r2SCAN+rVV10 gives amorphous SiBLaSrO$_{x}$ (Si:B:La:Sr = 50:21:17:12) (remark: a learned potential made the glass) a specific heat capacity in the harmonic approximation at 100 K of 0.235 J/g·K, a specific heat capacity in the harmonic approximation at 150 K of 0.341 J/g·K, a specific heat capacity in the harmonic approximation at 200 K of 0.426 J/g·K, a specific heat capacity in the harmonic approximation at 250 K of 0.495 J/g·K, a specific heat capacity in the harmonic approximation at 300 K of 0.553 J/g·K and a specific heat capacity in the harmonic approximation at 400 K of 0.640 J/g·K.

r2SCAN+rVV10 gives amorphous SiB (atomic ratio Si:B = 66:34, mass density 2.258 g cm⁻³) (remark: a learned potential made the glass) a specific heat capacity in the harmonic approximation at 500 K of 0.985 J/g·K and a specific heat capacity in the harmonic approximation at 600 K of 1.02 J/g·K.

r2SCAN+rVV10 gives amorphous B$_{7}$H$_{3}$ (mass density 2.133 g cm⁻³) (remark: a learned potential made the glass; the glass is under strong stress; the alloy has partly unmixed) a specific heat capacity in the harmonic approximation at 500 K of 1.96 J/g·K and a specific heat capacity in the harmonic approximation at 600 K of 2.19 J/g·K.

r2SCAN+rVV10 gives amorphous HfYTaLaO$_{x}$ (Hf:Y:Ta:La = 40:28:27:5) (remark: a learned potential made the glass) a specific heat capacity in the harmonic approximation at 500 K of 0.361 J/g·K and a specific heat capacity in the harmonic approximation at 600 K of 0.373 J/g·K.

r2SCAN+rVV10 gives amorphous Al65Ti19La16 oxide (remark: a learned potential made the glass) a specific heat capacity in the harmonic approximation at 100 K of 0.207 J/g·K, a specific heat capacity in the harmonic approximation at 150 K of 0.336 J/g·K, a specific heat capacity in the harmonic approximation at 200 K of 0.444 J/g·K, a specific heat capacity in the harmonic approximation at 250 K of 0.531 J/g·K, a specific heat capacity in the harmonic approximation at 300 K of 0.599 J/g·K and a specific heat capacity in the harmonic approximation at 400 K of 0.689 J/g·K.

r²SCAN predicts that amorphous W–Si (62 at.% W and 38 at.% Si) (remark: a learned potential made the glass) has a specific heat capacity in the harmonic approximation at 500 K of 0.192 J/g·K and a specific heat capacity in the harmonic approximation at 600 K of 0.195 J/g·K.

r2SCAN+rVV10 gives amorphous Ga–Ge–Se (19 at.% Ga, 38 at.% Ge and 43 at.% Se) (remark: a learned potential made the glass) a specific heat capacity in the harmonic approximation at 500 K of 0.327 J/g·K and a specific heat capacity in the harmonic approximation at 600 K of 0.329 J/g·K.

r2SCAN+rVV10 predicts that amorphous silicon zirconium oxide (Si$_{0.81}$Zr$_{0.19}$O$_{2}$) (remark: a learned potential made the glass) has a specific heat capacity in the harmonic approximation at 500 K of 0.831 J/g·K and a specific heat capacity in the harmonic approximation at 600 K of 0.882 J/g·K.

r2SCAN+rVV10 predicts that amorphous AlSrSiO$_{x}$ (Al:Sr:Si = 59:31:10) (remark: a learned potential made the glass) has a specific heat capacity in the harmonic approximation at 100 K of 0.244 J/g·K, a specific heat capacity in the harmonic approximation at 150 K of 0.365 J/g·K, a specific heat capacity in the harmonic approximation at 200 K of 0.463 J/g·K, a specific heat capacity in the harmonic approximation at 250 K of 0.541 J/g·K, a specific heat capacity in the harmonic approximation at 300 K of 0.603 J/g·K and a specific heat capacity in the harmonic approximation at 400 K of 0.690 J/g·K.

r2SCAN+rVV10 gives amorphous GaZnO (atomic ratio Ga:Zn:O = 28.6:14.3:57.1) (remark: a learned potential made the glass) a specific heat capacity in the harmonic approximation at 100 K of 0.217 J/g·K, a specific heat capacity in the harmonic approximation at 150 K of 0.316 J/g·K, a specific heat capacity in the harmonic approximation at 200 K of 0.392 J/g·K, a specific heat capacity in the harmonic approximation at 250 K of 0.450 J/g·K, a specific heat capacity in the harmonic approximation at 300 K of 0.492 J/g·K and a specific heat capacity in the harmonic approximation at 400 K of 0.548 J/g·K.

r2SCAN+rVV10 predicts that amorphous Ge–Sb–S (35 at.% Ge, 15 at.% Sb and 50 at.% S) (remark: a learned potential made the glass) has a specific heat capacity in the harmonic approximation at 100 K of 0.245 J/g·K, a specific heat capacity in the harmonic approximation at 150 K of 0.310 J/g·K, a specific heat capacity in the harmonic approximation at 200 K of 0.348 J/g·K, a specific heat capacity in the harmonic approximation at 250 K of 0.369 J/g·K, a specific heat capacity in the harmonic approximation at 300 K of 0.382 J/g·K and a specific heat capacity in the harmonic approximation at 400 K of 0.397 J/g·K.

r2SCAN+rVV10 gives amorphous Si-Al-Ca-O-N (cation ratio Si:Al:Ca = 64:27:9, N/(N+O) = 0.23) (remark: a learned potential made the glass) a specific heat capacity in the harmonic approximation at 100 K of 0.239 J/g·K, a specific heat capacity in the harmonic approximation at 150 K of 0.394 J/g·K, a specific heat capacity in the harmonic approximation at 200 K of 0.528 J/g·K, a specific heat capacity in the harmonic approximation at 250 K of 0.641 J/g·K, a specific heat capacity in the harmonic approximation at 300 K of 0.734 J/g·K and a specific heat capacity in the harmonic approximation at 400 K of 0.872 J/g·K.